According to transition-state theory with Eckart tunneling on PW6B95-D3(BJ)//ωB97X-D3(BJ), the vapor-phase conversion of PtCl₂(CO) into Pt(SiH₃)₂Cl₂(CO) via Si₂H₆ oxidative addition (remark: the same calculation in ωB97M-V missed its lab check on rates; in ωB97M-V at 300 °C it's limited by collisions, so only an upper bound; overstated, as the saddle lies below the reactants; may be far slower at low pressure) has a log10 of the bimolecular rate constant in cm³/(molecule·s) at 100 °C (high-pressure limit) of -9.5, a log10 of the bimolecular rate constant in cm³/(molecule·s) at 200 °C (high-pressure limit) of -9.5, a log10 of the bimolecular rate constant in cm³/(molecule·s) at 300 °C (high-pressure limit) of -9.4 and a log10 of the bimolecular rate constant in cm³/(molecule·s) at 400 °C (high-pressure limit) of -9.5. According to transition-state theory with Eckart tunneling on r2SCAN-D4//ωB97X-D3(BJ), the metathesis reaction HfF<sub>4</sub> + Al(C<sub>2</sub>H<sub>5</sub>)<sub>3</sub> → Hf(C<sub>2</sub>H<sub>5</sub>)F<sub>3</sub> + Al(C<sub>2</sub>H<sub>5</sub>)<sub>2</sub>F in the gas phase (remark: not checked against measurements; one step's saddle wasn't found in DFT; overstated, as the saddle lies below the reactants; the pair may be trapped as a complex) has a log10 of the bimolecular rate constant in cm³/(molecule·s) at 100 °C (high-pressure limit) of -10.0, a log10 of the bimolecular rate constant in cm³/(molecule·s) at 200 °C (high-pressure limit) of -10.1, a log10 of the bimolecular rate constant in cm³/(molecule·s) at 300 °C (high-pressure limit) of -10.6 and a log10 of the bimolecular rate constant in cm³/(molecule·s) at 400 °C (high-pressure limit) of -11.1. At the transition-state theory with Eckart tunneling on PW6B95-D3(BJ)//ωB97X-D3(BJ) level, SiCl<sub>4</sub> + CH<sub>3</sub>CH(CH<sub>3</sub>)OH → SiCl<sub>3</sub>OCH(CH<sub>3</sub>)<sub>2</sub> + HCl (gas-phase protonolysis) (remark: the same calculation in ωB97M-V missed its lab check on rates; part of the path wasn't followed, so the barrier may be higher) shows a log10 of the bimolecular rate constant in cm³/(molecule·s) at 100 °C (high-pressure limit) of -23.2, a log10 of the bimolecular rate constant in cm³/(molecule·s) at 200 °C (high-pressure limit) of -21.5, a log10 of the bimolecular rate constant in cm³/(molecule·s) at 300 °C (high-pressure limit) of -20.4 and a log10 of the bimolecular rate constant in cm³/(molecule·s) at 400 °C (high-pressure limit) of -19.6. According to transition-state theory with Eckart tunneling on r2SCAN-D4//ωB97X-D3(BJ), the gas-phase protolysis CoCp(CO)2 + HCl → CoCl(CO)2 + CpH (remark: the same calculation in ωB97M-V missed its lab check on rates; needs a change of spin, so may be far slower) has a log10 k<sub>HPL</sub> (triplet pathway, T = 100 °C, k in cm³/molecule/s) of -25.1, a log10 k<sub>HPL</sub> (triplet pathway, T = 200 °C, k in cm³/molecule/s) of -22.4, a log10 k<sub>HPL</sub> (triplet pathway, T = 300 °C, k in cm³/molecule/s) of -20.6 and a log10 k<sub>HPL</sub> (triplet pathway, T = 400 °C, k in cm³/molecule/s) of -19.3. At the transition-state theory with Eckart tunneling on r2SCAN-D4//ωB97X-D3(BJ) level, the gas-phase oxidative addition Ni(CO)3 + CH4 → NiH(CH3)(CO)3 (remark: the same calculation in ωB97M-V missed its lab check on rates; a far lower saddle may exist; may be far slower at low pressure) shows a log10 of the bimolecular rate constant in cm³/(molecule·s) at 100 °C (high-pressure limit) of -40.9, a log10 of the bimolecular rate constant in cm³/(molecule·s) at 200 °C (high-pressure limit) of -34.9, a log10 of the bimolecular rate constant in cm³/(molecule·s) at 300 °C (high-pressure limit) of -31.0 and a log10 of the bimolecular rate constant in cm³/(molecule·s) at 400 °C (high-pressure limit) of -28.2. According to transition-state theory with Eckart tunneling on r2SCAN-D4//ωB97X-D3(BJ), the gas-phase abstraction Pt(MeCp)(CH3)3 + OH → Pt(cyclo[C(CH2)CHCHCHCH])(CH3)3 + H2O (remark: not checked against measurements) has a log10 of the bimolecular rate constant in cm³/(molecule·s) at 100 °C (high-pressure limit) of -9.8, a log10 of the bimolecular rate constant in cm³/(molecule·s) at 200 °C (high-pressure limit) of -10.4, a log10 of the bimolecular rate constant in cm³/(molecule·s) at 300 °C (high-pressure limit) of -10.9 and a log10 of the bimolecular rate constant in cm³/(molecule·s) at 400 °C (high-pressure limit) of -11.2. At the transition-state theory with Eckart tunneling on PW6B95-D3(BJ)//ωB97X-D3(BJ) level, the oxidative addition Pt(PF<sub>3</sub>)<sub>3</sub>(g) + HCl(g) → PtHCl(PF<sub>3</sub>)<sub>3</sub>(g) (remark: the same calculation in ωB97M-V missed its lab check on rates; may be far slower at low pressure) shows a log10 of the bimolecular rate constant in cm³/(molecule·s) at 100 °C (high-pressure limit) of -21.7, a log10 of the bimolecular rate constant in cm³/(molecule·s) at 200 °C (high-pressure limit) of -20.0, a log10 of the bimolecular rate constant in cm³/(molecule·s) at 300 °C (high-pressure limit) of -18.8 and a log10 of the bimolecular rate constant in cm³/(molecule·s) at 400 °C (high-pressure limit) of -18.0. At the transition-state theory with Eckart tunneling on PW6B95-D3(BJ)//ωB97X-D3(BJ) level, the gas-phase reaction MoO2Br2 + C6H5OH → MoO2(OC6H5)Br + HBr (second reactant: a molecular model of a phenolic hydroxyl; surface modeled: an oxidised carbon mask, or a resist) (remark: not checked against measurements) shows a log10 of the bimolecular rate constant in cm³/(molecule·s) at 100 °C (high-pressure limit) of -22.6, a log10 of the bimolecular rate constant in cm³/(molecule·s) at 200 °C (high-pressure limit) of -21.1, a log10 of the bimolecular rate constant in cm³/(molecule·s) at 300 °C (high-pressure limit) of -20.1 and a log10 of the bimolecular rate constant in cm³/(molecule·s) at 400 °C (high-pressure limit) of -19.4.